Computed values

According to DD-PBE0 on HSE06 geometries, Ir at the Ga position in zinc-blende GaAs [F-43m] (charge 0, spin 1, about Cs symmetry, nucleus: As with 4 Ga at 2.45 to 2.46 Å, 6.19 Å from the atom with the most spin, mean of 4 alike) (remark: the ground state is unsure; the isotropic part lacks core polarization) has a ⁷⁵As isotropic hyperfine coupling constant a<sub>iso</sub> of 34.5 MHz and an axial hyperfine interaction parameter b for ⁷⁵As (where A∥ = a + 2b) of 3.54 MHz.